* In3Te4 (R-3m), Cd substituting for In (site 1 of 2), 1 in 12: DFT (r2SCAN) (remark: doubtful) density of states within about 0.4 eV of the Fermi level 0.207 states/eV per atom
* Ru$_2$RhCo$_4$ (Cm): DFT (r2SCAN) density of states within about 0.4 eV of the Fermi level 1.047 states/eV per atom, spin polarisation near the Fermi level -28.09 %, largest spin moment on one atom 1.971 μB
* Cs$_2$TeCl$_4$Br$_2$ (I4/mmm): DFT (PBEsol) elastic Debye temperature 130.0 K
* Mg$_6$CuZn(100) surface (I4/mmm), thickness t = 8.8 Å: DFT (PBEsol) surface energy 0.8 J/m2